Simulation summary

Within r2SCAN meta-GGA, the Frank partial of interstitial type in AlP in F-43m (Burgers vector 1/3⟨111⟩, line along ⟨110⟩, fault plane (111), lowest core structure found, dipole array with cores 19 Å apart) (remark: not checked against measurements) is found to have a smallest bond angle in the aluminum-core dislocation structure of 83 deg, a maximum bond angle at the Al core of 138 deg, a min. ΔV$_{Voronoi}$/V$_{bulk}$, Al core of -10.0 % and a maximum change in atomic Voronoi volume relative to bulk at the Al core of 11.3 %.

gaseous CF2ClI (name: chlorodifluoroiodomethane) was studied in binary-encounter-Bethe (BEB) theory on Hartree-Fock orbitals with an ωB97M-V threshold (remark: not checked against measurements), where its k$_{iz}$ (Maxwellian, T$_e$ = 2 eV) equals 2.7e-16 m³/s, its k$_{iz}$ (Maxwellian, T$_e$ = 3 eV) equals 2.2e-15 m³/s, its k$_{iz}$ (Maxwellian, T$_e$ = 5 eV) equals 1.4e-14 m³/s and its k$_{iz}$ (Maxwellian, T$_e$ = 10 eV) equals 7.3e-14 m³/s.

As on N's site next to interstitial H in wurtzite GaN in P63mc (charge +1, Cs symmetry, local vibrational mode: the 4th highest of 4, mostly of atoms other than the defect's H, in a phonon gap) was studied in r2SCAN meta-GGA (remark: its lab check passed, but had no case like this), where its vibrational frequency in the harmonic approximation equals 411 cm-1, its harmonic wavenumber with deuterium substituted for the hydrogen atom of the defect equals 401 cm-1 and its harmonic wavenumber after ¹⁴N → ¹⁵N isotope substitution at an N site 1.03 Å from the defect H atom equals 402 cm-1.

A neutral Si atom on In's site in clean InP(001)-2×4 with mixed dimers (2.77 nm² cell) was studied in HSE06-D3(BJ)//r2SCAN+rVV10 (remark: r2SCAN+rVV10 missed its lab check), where its E(top layer) − E(layer 6) equals -0.09 eV, its segregation energy from the sixth atomic layer to the second atomic layer (a fourfold site next to one cation) (negative if favourable) equals -0.36 eV, its segregation energy from the sixth atomic layer to the second atomic layer (a fourfold site next to two cations) (negative if favourable) equals -0.31 eV, its segregation energy from the sixth atomic layer to the second atomic layer (a threefold site next to one cation) (negative if favourable) equals -0.14 eV and its segregation energy from the sixth to the fourth atomic layer, negative if favourable equals -0.50 eV.

Si(CH$_3$)$_3$(OC(CH$_3$)(CHC(CH$_3$)(O)))* → acac* + Si(CH$_3$)$_3$* on Ru(0001) (acac: acetylacetonate) was studied in harmonic transition-state theory on rev-vdW-DF2 (remark: this method missed its lab check on barriers), where its log₁₀ of the forward rate constant k$_f$ (s⁻¹) at 200 °C equals 1.9, its log₁₀ of the forward rate constant k$_f$ (s⁻¹) at 300 °C equals 3.6, its log₁₀ of the forward rate constant k$_f$ (s⁻¹) at 400 °C equals 4.8, its log10 of the reverse rate constant in s⁻¹ at 300 °C, per site at unit coverages equals 2.8 and its base-10 logarithm of the reactive sticking coefficient at 300 °C equals 0.0.

Within DFT (PBEsol), Hf$_{0.5}$Zr$_{0.5}$O$_2$ in the tetragonal P42/nmc structure with Mg replacing 3.12% of the cations, charge-balanced by vacancies on 1.56% of the O sites (in-plane lattice fixed to the polar phase's (001) plane at 0% biaxial strain, most stable orientation of this phase, one Zr$_{16}$Hf$_{15}$MgO$_{63}$ special quasirandom structure) (remark: the same calculation in r2SCAN+rVV10 missed its lab check) is found to have a relative energy with respect to the ferroelectric Pca2_1 film of 41.8 meV per formula unit.

Within rev-vdW-DF2, the reaction Mo(N(CH3)2)* + H* → Mo* + HN(CH3)2* on Mo(111) (remark: this method puts whole depositions too far uphill) is found to have a reaction energy with each species adsorbed separately of 0.84 eV.

the gas-phase ligand exchange Zn(CH3)2 + BH3 → ZnH(CH3) + BH2CH3 was studied in ωB97X-D3(BJ), where its ΔS$_{rxn}$ at 298 K and 1 bar equals 9.6 J/(mol K) and its ZPE contribution to the enthalpy of reaction equals 1.5 kJ/mol.